Calculated properties

Formula, Space group, Case, Functional, Remark, Result, experiment
gaseous W(O)Et4, -, name: tetraethyloxotungsten, binary-encounter-Bethe (BEB) theory on G0W0 levels//ωB97X-D3(BJ), not checked against measurements, "electron-impact ionization rate coefficient (Maxwellian electrons, kT = 2 eV) 8.8e-16 m³/s; electron-impact ionization rate coefficient (Maxwellian electrons, kT = 3 eV) 6.9e-15 m³/s; electron-impact ionization rate coefficient (Maxwellian electrons, kT = 5 eV) 4.5e-14 m³/s; electron-impact ionization rate coefficient (Maxwellian electrons, kT = 10 eV) 2.3e-13 m³/s", -
Si3N4 on the polar faces of GaN, -, N atom (bonded to 2 Si at 1.73 to 1.75 Å and 1 Ga at 1.94 Å; 0.0 Å from the defect's centre; 1.2 Å into the amorphous Si3N4 from the interface at the Ga face (0001) of GaN) at an N dangling bond (backed by two Si and one Ga) (charge -1; 1.2 Å into the amorphous Si3N4 from the interface at the Ga face (0001) of GaN) in a stack, HSE06 ΔSCF, atoms' shifts narrowly missed their lab check; one small model of the interface; includes this model's interface dipole, core-level N 1s binding-energy shift (relative to the mean line inside the GaN without the defect) -1.05 eV, -
molybdenum hemicarbide, No. 60, "V_C–B complex, B at a site neighboring 6 Mo", PBEsol on rescaled r²SCAN geometries, not checked against measurements, "binding energy of interstitial B to the vacancy (positive if they attract, without zero-point energy) 1.69 eV; binding energy of interstitial B to the vacancy (positive if they attract, with zero-point energy from r2SCAN) 1.68 eV", -
migration of atomic nitrogen out toward the stepped (321) face of molybdenum, -, "N coverage 5.4 nm⁻² (3 per cell), least strongly bound atom, lowest-energy site at depth 2.15–4.3 Å → lowest-energy subsurface site at depth ≤ 2.15 Å, others stay on the surface", r²SCAN+rVV10 on rescaled rev-vdW-DF2 geometries, "not checked against measurements; a whole plane shifted sideways, so it may depend on the slab's size", overall barrier (without zero-point energy) 1.21 eV, -
"free-standing ZrO2 slab (parent phase: monoclinic P21/c, orientation: (-111), cation layers: 6)", -, "with 2 H2O taken up on each face, doped with 1 Si for Zr per 44 Å² cell, dopants in the middle layers", r²SCAN+rVV10, not checked against measurements, "mean change on doping in the bond vectors of cation layer 1 (counted from the surface, mean of both faces) 0.06 Å; mean change on doping in the bond vectors of cation layer 2 (counted from the surface, mean of both faces) 0.11 Å; mean change on doping in the bond vectors of cation layer 3 (counted from the surface, mean of both faces) 0.30 Å", -
AlF3 in amorphous form, -, "reaction Al(py)* + 3 F* → Al vacancy + AlF3(py)(g) (py = pyridine) at a top Al atom (originally bonded to 5 F), 1.39 nm² surface cell", RPBE//r²SCAN+rVV10, not checked against measurements; one site of one small amorphous model, desorption energy of the etch product 1.30 eV, -
atomic Al adsorbed on Al/Co-terminated CoAl(110) precovered with 6.6 O per nm², -, surface cell area 0.91 nm², r²SCAN+rVV10//rev-vdW-DF2, the same calculation in rev-vdW-DF2 missed its lab check on clean surfaces; the energy of spin polarization is rev-vdW-DF2's; the slab's lower magnetic state isn't used, formation energy (against Al(s)) -0.80 eV; change in adsorption energy from the clean surface (positive if weaker) -0.26 eV, -
Hf0.5Zr0.5O2 in the polar orthorhombic Pca2_1 structure with Sr replacing 3.12% of the cations and O vacancies on 1.56% (compensating) and 1.56% (uncompensated) of the O sites, -, "stress-free, one SQS (Zr16Hf15SrO62), homogeneous switching, polar layers become spacers and spacers become polar", HSE06 on r²SCAN+rVV10 geometries, -, calculated band gap (at the transition state) 2.08 eV, -
post-reaction adduct of the vapor-phase protonolysis Nb(N(CH3)2)5 + H2O2 → Nb(N(CH3)2)4(OOH) + HN(CH3)2, -, S = 0, PBE0-D3(BJ)//ωB97X-D3(BJ), not checked against measurements, enthalpy at 298 K relative to the separated reactants -127.1 kJ/mol, -
"W(110), with half a layer of O in threefold hollows (2×1)", -, "band of the skeletal bend at N bonded to two C and two W (mixed with the antisymmetric W-N stretch of N bonded to two C and two W; the lower in wavenumber of 2 such; one mode per cell) at the reacting site after the step SiMe3(NMe2) → SiMe3* + NMe2*, 1.1 nm² cell", r²SCAN+rVV10, the product may have lower forms, share of the named motion in the band 48 %, -
Sc(Me-amd)3 adsorbed on Sc/Si-terminated ScSi(010) (axes c < a < b), -, "Me-amd: N,N'-dimethylacetamidinate", rev-vdW-DF2, -, longest C-C bond length within the adsorbate 1.51 Å, -
aluminium antimonide, No. 216, "Be substituting for Al at the Sb core of a 30° Shockley partial, Burgers vector 1/6⟨112⟩, line along ⟨110⟩, glide plane (111), core structure: glide set, with its core atoms paired along the line, one defect per 17.5 Å of line", DFT-r2SCAN, -, "distance from Be to its nearest atom (at the core, charge -1) 2.44 Å; Löwdin charge of Be (at the core, charge -1) 1.30 e; distance of its best site from the core's centre (charge -1) 2.3 Å; excess Voronoi volume of its best site in the clean core (charge -1) -0.9 %", -
niobium trialuminide, No. 139, "Co_Al, lowest-energy inequivalent site", PBEsol on r²SCAN geometries, not checked against measurements, solution energy (against bulk Co and bulk Al) 1.15 eV, -
bare TiN(100), -, "N atom (in C12H29N3Ta; bonded to 2 C and Ta) of the adsorbed product of the step Ta(NtBu)(NEt2)3 → Ta(NtBu)(NEt2)2* + NEt2*, coverage 0.86 per nm²", RPBE ΔSCF on r²SCAN+rVV10 geometries, "its lab check passed, but had no case like this; the product may have lower forms; the hole is probably overscreened in this small cell", "core-level N 1s binding energy (from the Fermi level, calibrated to one measured line) 399.13 eV; core-level N 1s binding-energy shift (relative to the substrate's own line) 1.91 eV", -
pristine Pt(111), -, "Si atom (in SiH; bonded to H, and to 3 Pt of the surface) of reacted SiH4 (split into SiH (on Pt) and 3 × H (on Pt)), surface coverage 0.94 nm⁻²", r²SCAN ΔSCF on r²SCAN+rVV10 geometries, "its lab check passed, but had no case like this; other products may be lower", "core-level Si 2p3/2 binding energy (from the Fermi level, calibrated to one measured line) 99.67 eV", -
In-for-P substitution near the interface of pseudomorphic In0.5Ga0.5As on InP(001), -, "2.1 Å deep in InP, measured from interface 1, 4-fold coordinated by In", DFT-HSE06, one site in one model; one charge is only metastable; this method missed its lab check, transition level above valence band of In0.5Ga0.5As (+2/+1) -0.15 eV; transition level below conduction band of In0.5Ga0.5As (+2/+1) 0.66 eV; transition level above valence band of InP (+2/+1) 0.31 eV; transition level below conduction band of InP (+2/+1) 1.01 eV; transition level above valence band of In0.5Ga0.5As (-1/-2) 0.89 eV; transition level below conduction band of In0.5Ga0.5As (-1/-2) -0.38 eV, -
Co, Fm-3m, "(331) surface, unreconstructed, vicinal to (111)", r²SCAN+rVV10 on rescaled PBEsol geometries, not checked against measurements, work function 4.64 eV, "Co (fcc, Fm-3m): work function = 5 eV"
H-elimination step cyclo[C(CH3)(NCH3)N(CH3)SiH]* → cyclo[C(CH3)(NCH3)N(CH3)Si]* + H* on an Ni(111) slab, -, -, harmonic transition-state theory on RPBE//rev-vdW-DF2, a bond is so stretched that an adsorbate may be little more than its pieces; no saddle was found on the path, "log10 of the backward rate constant in s⁻¹ (300 °C, per site at unit coverages) 8.7", -
bare TiC(100), -, "ordered monolayer of the phosphonic acid C8H19O3P (R-PO(OH)2 → RPO3H* + ½ H2, R = octyl), 3.57 molecules per nm², 1 per cell", optB88-vdW on rev-vdW-DF2 geometries, not checked against measurements; noisy by about 0.05 eV, work function of the uncoated surface 4.71 eV, -
monoclinic ZrO2(010) between TiN(001) electrodes with 5.5 more O per nm², -, Zr atom (bonded to 6 O at 2.04 to 2.26 Å and 1 F at 2.21 Å; bonded to the added F; 3.4 Å into the monoclinic ZrO2(010) from the electrode's outer plane) at interstitial F (2.1 Å into the monoclinic ZrO2(010) from the electrode's outer plane) in a stack, PBEsol ΔSCF on r²SCAN geometries, "atoms' shifts narrowly missed their lab check; one small model of the interface; includes a wider rearrangement of the stack; a final state screened by an electron from the metal, up to 1 eV under the poorly screened one; the oxide's binding energies are probably too high", "difference of the Zr 3d binding energy from that of gaseous ZrF4 (the solid's counted from the Fermi level, and the gas's from the vacuum level) -9.16 eV", -
monoclinic ZrO2, P21/c, "Al on Zr's site next to N on O's site, in its lowest form at each charge", DFT-HSE06, the supercell may bias an open shell's anisotropy; not checked against measurements, "change in formation energy at a hydrostatic volume change of -1.5% (charge +3, Fermi level at the valence band top) 11 meV; change in formation energy at a hydrostatic volume change of +1.5% (charge +3, Fermi level at the valence band top) -72 meV; change in formation energy at -2% biaxial strain in the (001) plane (charge +3, Fermi level at the valence band top) -77 meV; change in formation energy at +2% biaxial strain in the (001) plane (charge +3, Fermi level at the valence band top) -167 meV; change in formation energy at -1% strain under uniaxial stress along [100] (charge +3, Fermi level at the valence band top) -28 meV; change in formation energy at +1% strain under uniaxial stress along [100] (charge +3, Fermi level at the valence band top) -2 meV", -
Al(N(CH3)2)Cl adsorbed on Al-terminated NiAl(100), -, -, RPBE//rev-vdW-DF2, the same calculation in rev-vdW-DF2 missed its lab check, "formation energy (against Al(s), CH4(g), NH3(g), HCl(g) and H2(g)) -0.39 eV", -
gas-phase oxidative addition of CH3OH to Pt(CH3)2(CO) to form PtH(CH3O)(CH3)2(CO), -, -, CCSD(T)//ωB97X-D3(BJ), "the same calculation in ωB97M-V missed its lab check on transition metals' reaction enthalpies; a species has a lower, rearranged form; the path may end in a higher isomer of the product", reaction enthalpy at 298 K 34.3 kJ/mol, -
elemental rhodium, No. 225, "copper atoms randomly occupying rhodium lattice sites, mean over directions with stationary atoms, 2.9 defects for every 100 sites of the host lattice", PBEsol + Kubo-Greenwood, -, residual resistivity 7.4 μΩ cm; residual resistivity per defect concentration 2.6 μΩ cm per % of sites, -
amorphous In-Ga-Zn oxide (In:Ga:Zn = 3:2:1), -, "O atom (bonded to 2 Ga and 1 Zn; 3.85 Å from the defect) at an O vacancy with one H 2.9 Å away (charge -1; as H on metal; the missing O was bonded to 1 In, 1 Ga and 2 Zn; the metals nearest to the vacant site are Ga at 1.7 Å, In at 1.9 Å, Zn at 2.2 Å, Zn at 2.3 Å and In at 3.6 Å)", DFT-r2SCAN, "such values missed their lab check; a learned potential made the glass; it may ionize in a larger cell; metals trap two of the electrons, and in HSE06 such forms are almost never as stable as charge +1", quadrupole coupling C_Q of ¹⁷O 5.77 MHz; field-gradient asymmetry η 0.65, -
amorphous InGaZnO4 with 6.9 OH per nm², -, "gain peak (mostly the O-H stretch of OH bonded to two Zn) in the infrared difference spectrum (after less before, reacting groups only, field normal to the surface, 20 cm-1 line width) of the step O-H* + O-SiH2(NEt2)* → (O)2SiH2* + HNEt2 (earlier: SiH2(NEt2)2 binds at O-H and loses NEt2 as HNEt2), 1.2 nm² cell", r²SCAN+rVV10, "such values missed their lab check in r2SCAN+rVV10; one small patch, and a learned potential made the glass; the product may have lower forms", harmonic wavenumber 3769 cm-1, -
hafnium zirconate, No. 7, "(F_O + W_Hf) complex, polar orthorhombic phase, Hf and Zr in alternate (001) planes, charge 0, spin 3/2, on the O site with 2 Hf and 1 Zr at a mean 2.11 Å, about C1 symmetry, nucleus: W with 5 O at 2.04 to 2.16 Å and 1 F at 2.20 Å, part of the defect and with the most spin", DD-PBE0 on HSE06 geometries, "transition-metal guests' couplings missed their lab check; the orbital term is left out, and may be large; the isotropic part lacks core polarization", axial ¹⁸³W hyperfine coupling b (A∥ = a + 2b) 3.05 MHz, -
"α-Al2O3(0001), hydroxylated, 15.3 bridging OH groups/nm²", -, "reaction O-H* + (O)2SiHCl* → (O)3SiH* + HCl (later ligand exchange; following O-H* + SiHCl3 → O-SiHCl2* + HCl and then O-H* + O-SiHCl2* → (O)2SiHCl* + HCl; the grafted Si is bonded to two O of the surface), 1.37 nm² surface cell", rev-vdW-DF2//r²SCAN+rVV10, r2SCAN+rVV10 missed its lab check on barriers; the saddle covers only part of the step, "activation barrier 0.69 eV; overall barrier (largest rise from any state to a later one, desorption included) 0.81 eV", -
"bare tetragonal W2N(001), of the β-Mo2N type", -, "ordered monolayer of the thiol C18H38S (R-SH → RS* + ½ H2, R = octadecyl), 3.64 molecules per nm², 2 per cell", optB88-vdW on rev-vdW-DF2 geometries, not checked against measurements; noisy by about 0.05 eV, work function of the uncoated surface 4.24 eV, -
a Si dangling bond (backed by three Si) near the interface of SiO2 on Si(001), -, "0.7 Å into the Si from interface 2, total charge 0, reaction: Si-H + H2O → Si-OH + H2", r²SCAN + transition-state theory with a kT/h prefactor, one path at one site in one model; not checked against measurements, log10 of the zero-point-corrected forward rate per second (at 125 °C) -6.0; log10 of the zero-point-corrected forward rate per second (at 400 °C) 1.9; log10 of the zero-point-corrected reverse rate per second (at 125 °C) -10.5; log10 of the zero-point-corrected reverse rate per second (at 400 °C) -0.7, -
In-Ga-O in the amorphous phase (In:Ga at. ratio 3:1), -, "O atom (neighbours Ga at 1.86 Å (which has 4 O), In at 2.23 Å (5 O), In at 2.26 Å (6 O), In at 2.59 Å (6 O); 2.4 Å from the defect) at an O vacancy (charge +2; the missing O was bonded to 3 In and 1 Ga; nearest metals In at 1.9 Å, In at 2.2 Å, Ga at 2.4 Å, In at 2.6 Å and In at 3.3 Å)", r²SCAN ΔSCF, "not checked against measurements; a learned potential made the glass; without the cell's charged background, about 0.2 eV higher per unit of positive charge", core-level O 1s binding-energy shift (relative to its element's mean in the defect-free film) 0.79 eV, -
molybdenum monocarbide, No. 187, "vacancy-assisted Mn migration, on the Mo sublattice, in a pair with one Mo vacancy", optB86b-vdW on r²SCAN geometries, not checked against measurements; activation energies built on it missed their lab check, migration barrier (within the (001) plane) 3.18 eV; upper bound on the migration barrier (in all three dimensions) 3.43 eV; top of the highest hop in which the guest moves (above the lowest guest-vacancy pair) 2.76 eV, -